RuTi (space group Pm-3m), Re migration by the vacancy mechanism, on Ru's site, paired with a vacancy of Ru, rich limits set by the pure elements or spontaneous vacancies, ignoring other compounds; PBEsol on r²SCAN geometries (remark: the same calculation in r2SCAN missed its lab check; diffusion in real samples may be far faster); activation energy of diffusion with equilibrium vacancies (Ru-rich) 7.17 eV; activation energy of diffusion with equilibrium vacancies (Ti-rich) 5.66 eV
C2SiTi3 (space group No. 194), vacancy-assisted In migration, on Si's site, paired with a vacancy of Si; r²SCAN (remark: this method missed its lab check; diffusion in real samples may be far faster); activation energy of diffusion with equilibrium vacancies (against bulk Si) 2.98 eV
W (space group No. 223), vacancy-assisted Re migration, on W's site, paired with a vacancy of W; PBEsol on r²SCAN geometries (remark: the same calculation in r2SCAN missed its lab check on differences between solutes); activation energy of diffusion with equilibrium vacancies 6.74 eV; activation energy of diffusion at a fixed vacancy concentration 2.99 eV
MoC (space group P-6m2), Ir migration by the vacancy mechanism, on Mo's site, paired with a vacancy of Mo, rich limits set by the pure elements or spontaneous vacancies, ignoring other compounds; r²SCAN (remark: this method missed its lab check; diffusion in real samples may be far faster); activation energy of diffusion with equilibrium vacancies (Mo-rich) 8.97 eV; activation energy of diffusion with equilibrium vacancies (C-rich) 8.54 eV
tantalum aluminum carbide (Ta2AlC) (space group No. 194), vacancy-assisted Si migration, on Al's site, paired with a vacancy of Al; r²SCAN (remark: this method missed its lab check; diffusion in real samples may be far faster); activation energy of diffusion with equilibrium vacancies (against bulk Al) 3.44 eV
tungsten silicide (WSi2) (space group No. 139), vacancy-assisted Rh migration, on W's site, paired with a vacancy of W, rich limits set by the pure elements or spontaneous vacancies, ignoring other compounds; PBEsol on r²SCAN geometries (remark: the same calculation in r2SCAN missed its lab check; may not be converged with the cell's size; an upper bound; diffusion in real samples may be far faster); activation energy of diffusion with equilibrium vacancies (W-rich) 9.59 eV; activation energy of diffusion with equilibrium vacancies (Si-rich) 8.25 eV
Rh-Al compound RhAl (space group No. 221), vacancy-assisted Pt migration, on Al's site, paired with a vacancy of Al, rich limits set by the pure elements or spontaneous vacancies, ignoring other compounds; r²SCAN (remark: this method missed its lab check; an upper bound; diffusion in real samples may be far faster); activation energy of diffusion with equilibrium vacancies (Rh-rich) 2.68 eV; activation energy of diffusion with equilibrium vacancies (Al-rich) 4.46 eV
molybdenum nitride (MoN) (space group No. 62), vacancy-assisted Ca migration, on Mo's site, paired with a vacancy of Mo, axes b < c < a, rich limits set by the pure elements or spontaneous vacancies, ignoring other compounds; r²SCAN (remark: this method missed its lab check; the perfect host can distort, which makes this less sure; a structure wasn't relaxed in its final electronic state; diffusion in real samples may be far faster); activation energy of diffusion with equilibrium vacancies (Mo-rich) 3.48 eV; activation energy of diffusion with equilibrium vacancies (N-rich) 2.45 eV
Mo (space group No. 229), vacancy-assisted Ir migration, on Mo's site, paired with a vacancy of Mo; optB86b-vdW on r²SCAN geometries (remark: the same calculation in r2SCAN missed its lab check on differences between solutes); activation energy of diffusion with equilibrium vacancies 3.49 eV; activation energy of diffusion at a fixed vacancy concentration 0.59 eV
Ru-Al compound Ru2Al3 (space group No. 139), vacancy-assisted Zn migration, on Al's site, paired with a vacancy of Al, rich limits set by the pure elements or spontaneous vacancies, ignoring other compounds; optB86b-vdW on r²SCAN geometries (remark: the same calculation in r2SCAN missed its lab check; an upper bound; diffusion in real samples may be far faster); activation energy of diffusion with equilibrium vacancies (Ru-rich) 2.66 eV; activation energy of diffusion with equilibrium vacancies (Al-rich) 3.78 eV
WC (space group P-6m2), Hf migration by the vacancy mechanism, on W's site, paired with a vacancy of W, rich limits set by the pure elements or spontaneous vacancies, ignoring other compounds; optB86b-vdW on r²SCAN geometries (remark: the same calculation in r2SCAN missed its lab check; may not be converged with the cell's size; diffusion in real samples may be far faster); activation energy of diffusion with equilibrium vacancies (W-rich) 9.90 eV; activation energy of diffusion with equilibrium vacancies (C-rich) 9.41 eV
TaSi2 (space group P6222), In migration by the vacancy mechanism, on Si's site, paired with a vacancy of Si, rich limits set by the pure elements or spontaneous vacancies, ignoring other compounds; RPBE on r²SCAN geometries (remark: the same calculation in r2SCAN missed its lab check; diffusion in real samples may be far faster); activation energy of diffusion with equilibrium vacancies (Ta-rich) 1.82 eV; activation energy of diffusion with equilibrium vacancies (Si-rich) 2.48 eV
tantalum carbide (Ta2C) (space group No. 164), vacancy-assisted Bi migration, on Ta's site, paired with a vacancy of Ta, rich limits set by the pure elements or spontaneous vacancies, ignoring other compounds; RPBE on r²SCAN geometries (remark: the same calculation in r2SCAN missed its lab check; diffusion in real samples may be far faster); activation energy of diffusion with equilibrium vacancies (Ta-rich) 7.81 eV; activation energy of diffusion with equilibrium vacancies (C-rich) 6.82 eV
molybdenum phosphide (MoP) (space group No. 187), vacancy-assisted Pt migration, on Mo's site, paired with a vacancy of Mo, rich limits set by the pure elements or spontaneous vacancies, ignoring other compounds; RPBE on r²SCAN geometries (remark: the same calculation in r2SCAN missed its lab check; a structure wasn't relaxed in its final electronic state; a saddle isn't fully relaxed; an upper bound; diffusion in real samples may be far faster); activation energy of diffusion with equilibrium vacancies (Mo-rich) 5.42 eV; activation energy of diffusion with equilibrium vacancies (P-rich) 4.17 eV
cobalt silicide (CoSi2) (space group No. 225), vacancy-assisted Zn migration, on Si's site, paired with a vacancy of Si, rich limits set by the pure elements or spontaneous vacancies, ignoring other compounds; RPBE on r²SCAN geometries (remark: the same calculation in r2SCAN missed its lab check; a structure wasn't relaxed in its final electronic state; an upper bound; diffusion in real samples may be far faster); activation energy of diffusion with equilibrium vacancies (Co-rich) 2.56 eV; activation energy of diffusion with equilibrium vacancies (Si-rich) 3.18 eV
nickel silicide (Ni2Si) (space group No. 62), vacancy-assisted Os migration, on Ni's site, paired with a vacancy of Ni, axes b < a < c, rich limits set by the pure elements or spontaneous vacancies, ignoring other compounds; PBEsol on r²SCAN geometries (remark: the same calculation in r2SCAN missed its lab check; diffusion in real samples may be far faster); activation energy of diffusion with equilibrium vacancies (Ni-rich) 2.83 eV; activation energy of diffusion with equilibrium vacancies (Si-rich) 1.89 eV